Calculated properties

| crystal | functional | remark | thermochemical reaction threshold ΔE(0 K) [eV] |
|---|---|---|---|
| gas-phase ion-pair formation e⁻ + TaCl4(OEt) → TaCl4⁻ + OEt⁺ (rearranged) + e⁻ | PBE0-D3(BJ)//ωB97X-D3(BJ) | not checked against measurements; a ground state's spin is unsure | 8.55 |
| the gas-phase dissociative ionization e⁻ + Si(nBu)Cl2 → SiCl2⁺ + nBu + 2 e⁻ | ωB97M-V//ωB97X-D3(BJ) | not checked against measurements | 11.42 |
| ionizing collision of an electron with a free SeHBr molecule producing SeBr + H⁺ + 2e | CCSD(T)//ωB97X-D3(BJ) | not checked against measurements | 16.59 |
| the gas-phase dissociative ionization e⁻ + FeCp2 → FeCp⁺ + Cp + 2 e⁻ | B2GP-PLYP-D3(BJ)//ωB97X-D3(BJ) | not checked against measurements | 11.42 |
| the gas-phase dissociative ionization e⁻ + RuCl2(NH2) → RuCl2⁺ + NH2 + 2 e⁻ | PBE0-D3(BJ)//ωB97X-D3(BJ) | not checked against measurements | 11.83 |
| ionizing collision of an electron with a free GaHBr molecule producing GaBr + H⁺ + 2e | CCSD(T)//ωB97X-D3(BJ) | not checked against measurements | 14.56 |
| gas-phase dissociative electron attachment e⁻ + TaCl2(NMe2) → TaCl(NMe2)⁻ + Cl | PBE0-D3(BJ)//ωB97X-D3(BJ) | not checked against measurements; a ground state's spin is unsure | 4.22 |
| the gas-phase dissociative ionization e⁻ + PH2(OtBu) → PH(OtBu) + H⁺ + 2 e⁻ | B2GP-PLYP-D3(BJ)//ωB97X-D3(BJ) | not checked against measurements | 16.71 |